Computed values

According to HISS, interstitial hydrogen in amorphous In2O3 (Fermi level at the conduction band minimum, against ½H2) (remark: a learned potential made the glass; the activation energy is too high, to judge by measurements) has a spread (σ) between samples of the lowest formation energy plus long-range migration barrier, charge +1 of 0.08 eV.